First-principles data

Within GGA-PBE, a (0001)-oriented surface of BaLa4Y5 (#164) is found to have a vacuum work function of 2.6 eV. Within r²SCAN, the (311) surface of Os2ZrAl (Fm-3m) is found to have a vacuum work function of 3.6 eV. Within r²SCAN, a (10-11)-oriented surface of Be (#194) is found to have a vacuum work function of 5.1 eV. Measurements on Be (P63/mmc) find a work function of 5 eV (photoelectric effect). A (001)-oriented surface of KPt2P (#129) was studied in r²SCAN, where its vacuum work function equals 1.6 eV.